DFT results

Compound & Symmetry & System & Method & V/N [Å3/atom] \\
\hline
InGa$_{5}$Te$_{3}$Se$_{3}$ & Cm & under 1.5 GPa pressure & r²SCAN+D3(BJ) & 26.9 \\